According to RPBE ΔSCF on r2SCAN+rVV10 geometries, a surface Si atom (bonded to 4 Ni and Si, and to F of the adsorbate; 0.1 Å above the adsorbate-free surface's top heavy atom; one of 2 alike) beside intact adsorbed MoF6 on clean NiSi(010) surface (indexed in Pnma with b as the shortest axis) (adsorbate coverage of 0.89 per nm²) (remark: its lab check passed, but had no case like this; the thin slab distorts; the surface is metastable, as it has a lower form; partly dissociated, with a bond stretched by over 18%; at best metastable, as a reacted form is lower) has a Si 2p3/2 core-level binding energy relative to EF (calibrated against one experimental peak) of 100.24 eV and a Si 2p3/2 binding energy shift relative to the substrate peak of 0.56 eV.
According to r2SCAN ΔSCF on r2SCAN+rVV10 geometries, a surface Si atom (bonded to 3 O, and to Cl of the adsorbate; 2.3 Å below the adsorbate-free surface's top heavy atom) beside reacted Cl2 (split into CH3Cl (with CH3 from the slab, with no bond to the surface) and Cl (on Si)) on α-cristobalite SiO2(101) with 4.9 Si-CH3 per nm² (coverage 0.61 per nm²) (remark: its lab check passed, but had no case like this; other products may be lower) has a Si 2p3/2 core-level binding energy (CLBE, from the surface's pre-adsorption vacuum level, aligned to one measured peak) of 107.97 eV, a Si 2p3/2 binding energy shift relative to the substrate peak of 0.50 eV, a Si 2p3/2 initial-state shift vs. the substrate line of 0.60 eV and a final-state contribution to the Si 2p3/2 core-level shift relative to the substrate peak of -0.10 eV.
At the r2SCAN ΔSCF on r2SCAN+rVV10 geometries level, a Si atom (in Cl2Si; bonded to 2 Cl, and to O and Ru of the surface) of reacted SiCl4 (split into Cl2Si (on O and Ru) and 2 × Cl (on Ru)) on Ru(0001) surface with a 1/4 ML p(2×2) oxygen adlayer in hcp hollow sites (adsorbate coverage of 0.99 per nm²) (remark: its lab check passed, but had no case like this; other products may be lower) shows a Si 2p3/2 core-level binding energy relative to EF (calibrated against one experimental peak) of 100.80 eV.
According to HSE06 ΔSCF on r2SCAN+rVV10 geometries, a surface Si atom (bonded to 3 Si, and to O of the adsorbate; 0.3 Å below the adsorbate-free surface's top heavy atom) beside reacted WOCl4 (split into Cl2OW (on Si) and 2 × Cl (on Si)) on clean Si(100)-p(2×2) surface with asymmetric dimers (adsorbate coverage of 0.85 per nm²) (remark: its lab check passed, but had no case like this; other products may be lower) has a Si 2p3/2 core-level binding energy (CLBE, from the surface's pre-adsorption vacuum level, aligned to one measured peak) of 105.52 eV and a Si 2p3/2 binding energy shift relative to the substrate peak of 1.23 eV.
According to HSE06 ΔSCF on r2SCAN+rVV10 geometries, a surface Si atom (bonded to 3 N, and to N of the adsorbate; 1.3 Å below the adsorbate-free surface's top heavy atom) beside intact adsorbed ZrCp(NMe2)3 on amorphous Si3N4 with NH2 and NH surface densities of 4.3 and 4.3 nm⁻², respectively (adsorbate coverage of 0.86 per nm²) (remark: its lab check passed, but had no case like this; one small patch, and a learned potential made the glass; the surface is metastable, as it has a lower form; partly dissociated, with a bond stretched by over 18%; a bond of the surface opens) has a Si 2p3/2 core-level binding energy (CLBE, from the surface's pre-adsorption vacuum level, aligned to one measured peak) of 106.10 eV and a Si 2p3/2 binding energy shift relative to the substrate peak of 0.83 eV.
According to PBEsol ΔSCF on r2SCAN+rVV10 geometries, a surface Si atom (bonded to 3 Si and 4 Ti, and to Si of the adsorbate; level with the adsorbate-free surface's top heavy atom) beside reacted SiCl4 (split into Cl3Si (on Si and Ti) and Cl (on Ti)) on clean C54-TiSi2(001) (adsorbate coverage of 0.64 per nm²) (remark: its lab check passed, but had no case like this; the thin slab distorts; the surface is metastable, as it has a lower form; other products may be lower) has a Si 2p3/2 core-level binding energy relative to EF (calibrated against one experimental peak) of 99.48 eV and a Si 2p3/2 binding energy shift relative to the substrate peak of 0.32 eV.
According to RPBE ΔSCF on r2SCAN+rVV10 geometries, a surface Si atom (bonded to 3 Co and 3 Si, and to F of the adsorbate; 0.1 Å below the adsorbate-free surface's top heavy atom; one of 2 alike) beside reacted NF3 (split into N (on Co and Si) and 3 × F (on Si)) on uncovered (111) face of CoSi2 with a terminal silicon–cobalt–silicon trilayer (adsorbate coverage of 0.91 per nm²) (remark: its lab check passed, but had no case like this; other products may be lower) has a Si 2p3/2 core-level binding energy relative to EF (calibrated against one experimental peak) of 99.97 eV and a Si 2p3/2 binding energy shift relative to the substrate peak of 0.48 eV.
At the PBEsol ΔSCF on r2SCAN+rVV10 geometries level, a Si atom (bonded to 3 H and Cl) of intact adsorbed SiH3Cl on bare RuAl (110) substrate (adsorbate coverage of 1.00 per nm²) (remark: its lab check passed, but had no case like this; at best metastable, as a reacted form is lower) shows a Si 2p3/2 core-level binding energy relative to EF (calibrated against one experimental peak) of 101.43 eV.